Computed values

crystal & symmetry & system & method & remark & mean electron mass [m_e] & measured \\
\hline
In2Ge4O11 & P-1, #2 & - & r2SCAN+rVV10 & - & 0.33 & - \\
Ga2InN3 & R3, #146 & +1.6% [0001] uniaxial strain, lateral dimensions fixed & mBJ & - & 0.18 & - \\
double perovskite Cs2NaBiF6 & - & cell parameters taken from Cs2NaYF6 & PBE & - & 8.77 & - \\
InAl4P2As3 & R3m, #160 & - & PBE+D3(BJ) & - & 0.36 & - \\
MgZn6O7 & R3m & +1% biaxial strain in the (0001) plane & PBEsol+D3(BJ) & - & 0.17 & - \\
germanium tetrafluoride & I4/mmm, #139 & at 2 GPa & r2SCAN+D3(BJ) & - & 0.64 & - \\
MgP2SnS6 & - & sheet, +0.8% biaxial strain in its plane & PBEsol & - & 0.69 & - \\
HZO & P21/m, #11 & (010) biaxial strain, ε = -1.5% & WC & doubtful: the differences between the cells may be largely numerical noise or rounding & 0.81 & - \\
Cd2TeSe & P-4m2, #115 & (110) biaxial strain, ε = -3.6% & PBEsol & - & 0.04 & - \\
ZrSn3S4Se4 & P3m1, #156 & +2.4% (0001) biaxial strain, out-of-plane dimension fixed & PBE+D3(BJ) & - & 0.54 & - \\
Sc4InN5 & R-3m & +1.5% uniaxial strain along [11-20] & r²SCAN & doubtful & 0.43 & - \\
TiSiC2 & P3m1, #156 & - & GLLB-SC & - & 0.82 & - \\
Sn2Ge2SeTe3 & Cm, #8 & -2% [001] uniaxial strain & PBEsol & doubtful: the gap is so narrow that the bands may be inverted & 0.28 & - \\
Mg2Zn3O5 & Imm2 & - & PBEsol & - & 0.24 & - \\
Pt2ZrTiS8 & - & two-dimensional crystal & PBE & doubtful & 0.51 & - \\
high quartz (silica) & - & - & r²SCAN & - & 0.52 & SiO2 (amorphous): electron mass 0.5 m_e (film, tunnelling effective mass, thermally grown thin oxide, Fowler-Nordheim tunnelling) \\
InGa3O6 & R3, #146 & - & PBEsol & - & 0.20 & - \\
SiGe5N8 & Pm & -3% biaxial strain in the (001) plane & PBEsol+D3(BJ) & - & 0.31 & - \\
Sc2Ge2Te5 & P-3m1, #164 & - & LDA (VWN) & - & 0.49 & - \\
YI3 & - & sheet, on the lattice of SbI3 & PBE & - & 1.24 & - \\
BaAl2ZrO6 & R32, #155 & - & PBEsol & - & 1.07 & - \\
LaLuAl2O6 & I-42m, #121 & - & PBE & - & 0.75 & - \\
HfZrGe2O8 & Cm, #8 & - & PBEsol & - & 0.56 & - \\
Ag3CuCl4 & R-3m, #166 & - & GFN1-xTB (tight binding) & - & 0.63 & - \\